DFT results

Formula	Symmetry	Method	Static dielectric constant ε0
Rb2Te5	C2/m, No. 12	HSEsol	22.1
Bi(N3)3 (bismuth triazide)	P-1, No. 2	r²SCANh	13.0
CdBe4Te5	I-4	HSEsol	8.6
Na2CaP4O12	P4/nbm, No. 125	PBE0	7.0
Föppl-structure lithium peroxide	-	HSE	9.6
K2Cd(CO3)2	R-3m, No. 166	r²SCAN	7.3
MgGa2SnAs4	I-42m	HSEsol	12.6
PbZrO4	P2/c, No. 13	PBE0	20.7